Simulation summary

compound  space group  case  functional  remark  result
YMn6Ga2Sn4  P6/mmm, hexagonal  lead at the tin position (8-fold site), 1 of 12 replaced  SCAN+rVV10  -  density of states within about 0.4 eV of the Fermi level 0.589 states/eV per atom; spin polarisation near the Fermi level -43.40 %; net spin moment of the cell 44.02 μB; largest spin moment on one atom 2.762 μB
BaPd4Bi2  P42/mnm, tetragonal  indium at the bismuth position, 1 of 8 replaced  DFT-PBEsol  -  density of states within about 0.4 eV of the Fermi level 0.552 states/eV per atom
Fe11Si5  Pm-3m, cubic  -  DFT-HSE06  -  density of states within about 0.4 eV of the Fermi level 0.425 states/eV per atom; largest spin moment on one atom 2.944 μB
TiBr2I  Amm2, orthorhombic  neutral oxygen interstitial, 32 atoms/cell  rVV10  doubtful: the average over energy may be far from the value at the Fermi level itself, and can even change the other way  density of states within about 0.4 eV of the Fermi level 0.805 states/eV per atom
γ-CuTi-type TiAg  -  indium at the silver position, 1 of 16 replaced  DFT-PBEsol  -  density of states within about 0.4 eV of the Fermi level 0.610 states/eV per atom
SnSi3CGe3  Amm2  -  AM05  -  density of states within about 0.4 eV of the Fermi level 0.264 states/eV per atom
Pd7Ge  Fm-3m, cubic  -  SCAN+rVV10  -  density of states within about 0.4 eV of the Fermi level 1.096 states/eV per atom
Pd2Au5Zn  Pbam, orthorhombic  lithium at the gold position (site 2 of 3), dopant: Li, 10%  HISS  -  density of states within about 0.4 eV of the Fermi level 0.194 states/eV per atom
HfTa5Mo6  Immm, orthorhombic  neutral oxygen interstitial, 24 atoms/cell  DFT-HSE06  -  density of states within about 0.4 eV of the Fermi level 0.607 states/eV per atom
La2Ni2GeAs  P-6m2, hexagonal  neutral germanium-on-arsenic antisite, 24 atoms/cell  optB86b-vdW  -  density of states within about 0.4 eV of the Fermi level 0.784 states/eV per atom
Pt5SSe9  P3m1  neutral Se vacancy (site 9 of 9), 60-atom cell  HSE03  -  density of states within about 0.4 eV of the Fermi level 0.167 states/eV per atom
Ti3Ag2Al  P4/mmm, tetragonal  -  GAM  -  density of states within about 0.4 eV of the Fermi level 1.139 states/eV per atom; spin polarisation near the Fermi level 1.20 %; largest spin moment on one atom 0.521 μB
MgSc3S  Pm-3m  -  DFT-HSE06  -  density of states within about 0.4 eV of the Fermi level 0.579 states/eV per atom
W  Im-3m  -  optB88-vdW  -  density of states within about 0.4 eV of the Fermi level 0.483 states/eV per atom
Si2CGe  Pmm2  neutral Ge vacancy (site 3 of 3), 48-atom cell  OFR2  -  density of states within about 0.4 eV of the Fermi level 0.126 states/eV per atom
Ni5Al3  Cmmm, orthorhombic  -  DFT (LDA)  -  density of states within about 0.4 eV of the Fermi level 0.449 states/eV per atom